Simulation summary

- Cu₂Sb₂SeSTe₂ (space group P2/m): OFR2 mean electron mass 0.10 electron masses
- aluminum niobate (space group C2/c): LAK (remark: doubtful) mean electron mass 4.22 electron masses
- FeWO₄Cl (space group P4/nmm): TASK (remark: not the ground state; doubtful) mean electron mass 1.70 electron masses
- Pb₄SnS₃Se₂ (space group Cm): r²SCAN+rVV10 (remark: doubtful) mean electron mass 0.22 electron masses
- Ba2AuP (space group Fm-3m): DFT-PBEsol mean electron mass 0.13 electron masses
- Sn₂PtS₆ (space group C2/m), atomically thin sheet, 1 layer thick: GAM mean electron mass 0.79 electron masses
- CsICl6 (space group R-3m): DFT (r2SCAN) (remark: doubtful) mean electron mass 0.88 electron masses
- W₂S₃Se (space group Cm), atomically thin sheet, 1 layer thick: rev-vdW-DF2 mean electron mass 0.39 electron masses
- Sn4PtS5Se5 (space group Cm), sheet, 2 layers: r²SCAN+D3(BJ) (remark: doubtful) mean electron mass 0.44 electron masses
- Ga2TeSe4 (space group I4/m): PBEsol+D3(BJ) mean electron mass 0.18 electron masses
- Al8P5As3 (space group Pm): DFT-PBEsol (remark: doubtful) mean electron mass 0.31 electron masses
- SrScAgTe₃ (space group Cmcm): DFT-PBEsol (remark: doubtful: the gap is so narrow that the bands may be inverted) mean electron mass 0.62 electron masses